Simulation summary

Lu2Se3 in P-3m1 by SevenNet-l3i5+D3(BJ) (machine-learned potential) -> energy relative to the R-3c phase 42.97 meV atom⁻¹
TeO3 in P6322 by PET-OMAD-S (machine-learned potential) -> energy relative to the R-3c phase 57.12 meV atom⁻¹